Formula, Case, Theory, Remark, Shortest bond from adsorbate Si to surface W [Å], Shortest bond from adsorbate H to surface W [Å], "Largest Si-H bond length change, adsorbed minus free molecule [Å]"
SiH3 on an otherwise clean W(110) surface, "coverage 0.88 × 10¹⁴ cm⁻², molecular state", r2SCAN+rVV10, "partly dissociated, with a bond stretched by over 18%", 2.49, 1.82, 0.295